Calculated properties

1. amorphous SiO₂ surface model (OH coverage = 4.1 nm⁻²), band of the scissor of CH2 bonded to two C (mixed with the antisymmetric deformation of CH3 bonded to C; one mode per cell) at the reacting site before the step O-H* + O-Si(nPr)Cl2* → (O)2Si(nPr)Cl* + HCl (earlier: Si(nPr)Cl3 binds at O-H and loses Cl as HCl), cell covering 1.5 square nanometres: rev-vdW-DF2 (remark: such values missed their lab check in r2SCAN+rVV10; one small patch, and a learned potential made the glass) harmonic frequency 1431 cm^-1
2. wurtzite GaN in P6₃mc, Mn-Be pair (Mn_Ga–Be_Ga), charge +1, Cs symmetry, local vibrational mode: the highest of 3 found about its light atoms, in a phonon gap: HSE06 at r2SCAN's lattice (remark: its lab check passed, but had no case like this) harmonic vibrational frequency 470 cm^-1
3. bare monoclinic HfO2(-111), gain peak (mostly the symmetric C-H stretch of CH3 bonded to Si; the higher in wavenumber of 2 such) in the infrared difference spectrum (after less before, reacting groups only, field normal to the surface, 20 cm-1 line width) of the step SiMe3Cl → SiMe3* + Cl*, 1.3 nm² cell: r2SCAN+rVV10 (remark: such values missed their lab check in r2SCAN+rVV10; the product may have lower forms) harmonic frequency 3013 cm^-1
4. β-Si₃N₄(101̄0) surface terminated with 4.5 NH₂ and 4.5 NH per nm², gain peak (mostly the symmetric C-H stretch of CH3 bonded to N) in the infrared difference spectrum (after less before, reacting groups only, field normal to the surface, 20 cm-1 line width) of the step N-H* + Hf(NMe2)4 → N-Hf(NMe2)3* + HNMe2, cell covering 1.3 square nanometres: r2SCAN+rVV10 (remark: such values missed their lab check in r2SCAN+rVV10; the product may have lower forms) harmonic frequency 2923 cm^-1